Compound  Space group  Theory  Remark  Highest-frequency Γ mode without LO–TO splitting [cm⁻¹]
Nb$_2$Mo  I4/mmm  DFT (PBEsol)  without LO-TO splitting  228
ScZr2Bi  Cmcm  PET-OMAD-S (machine-learned potential)  without LO-TO splitting  196
TiPdGe  P6$_3$mc  DFT (PBEsol)  without LO-TO splitting  258
Hf$_2$NiGeSi  C2/m  PET-OMat-S (machine-learned potential)  without LO-TO splitting  412
In2PSb  Amm2  MACE-MPA-0 (machine-learned potential)  doubtful; without LO-TO splitting  271
ZrNiGe half-Heusler  -  MACE-MPA-0 (machine-learned potential)  without LO-TO splitting  232
YInSe3  R3c  PET-MAD-S 1.6+D3(BJ) (machine-learned potential)  without LO-TO splitting  212
Co$_4$Pt$_5$Ni  P4/mmm  MACE-MPA-0 (machine-learned potential)  without LO-TO splitting  224
W$_2$Al$_5$  P4/mbm  PET-OMat-S (machine-learned potential)  without LO-TO splitting  390
TaNbGe$_4$  C2/m  DFT (PBEsol)  without LO-TO splitting  232
LaGa$_3$  C2/m  DFT (PBEsol)  without LO-TO splitting  241
Pb5STe4  R-3m  PET-OMat-S (machine-learned potential)  without LO-TO splitting  188
BiSbSe3  Pmn21  rVV10  without LO-TO splitting  191
CuAu5Sn4  I4  DFT (PBEsol)  without LO-TO splitting  187
SrYPt$_2$P$_2$  P$\bar{3}$m1  DFT (PBEsol)  without LO-TO splitting  325
YScAuAg  F-43m  DFT (PBEsol)  without LO-TO splitting  184
Ga$_5$PAs$_2$Sb$_2$  I$\bar{4}$m2  DFT (PBEsol)  without LO-TO splitting  329
Zr$_4$Sb$_2$AsP  P$\bar{3}$m1  PET-MAD-S 1.6 (machine-learned potential)  without LO-TO splitting  374
In$_4$AlAs$_3$Sb$_2$  R3m  DFT (PBEsol)  without LO-TO splitting  306
TaMo$_3$CN  Imm2  MACE-MPA-0 (machine-learned potential)  without LO-TO splitting  448
FeIr$_5$  Cm  MACE-MPA-0 (machine-learned potential)  without LO-TO splitting  206
Sc$_3$IrGa$_5$  P$\bar{6}$2m  PET-MAD-S 1.6 (machine-learned potential)  without LO-TO splitting  233
Y2Sc2Ge2N  I4/mmm  PET-OMAD-S (machine-learned potential)  without LO-TO splitting  527
Fe$_2$Ir$_5$Ni$_2$  C2/m  DFT (PBEsol)  not the ground state; without LO-TO splitting  251
Ta6WMo5  Immm  EAM (force field)  without LO-TO splitting  231
Zr2Ge  I4/mmm  DFT (PBEsol)  without LO-TO splitting  254
Ag$_2$HfCl$_6$  P$\bar{3}$1m  SevenNet-l3i5+D3(BJ) (machine-learned potential)  without LO-TO splitting  310
Ga4AlAs3Sb2  R3m  PET-OMat-S (machine-learned potential)  without LO-TO splitting  351
HgSbAs  P3m1  DFT (PBEsol)  without LO-TO splitting  177
CaLa$_2$O$_2$  I4/mmm  DFT-LDA  without LO-TO splitting  424
Fe$_5$Pt$_2$Pd$_2$Ni  P4mm  SevenNet-0 (machine-learned potential)  without LO-TO splitting  276
CsCaMnCl$_6$  C2  DFT (PBEsol)  without LO-TO splitting  341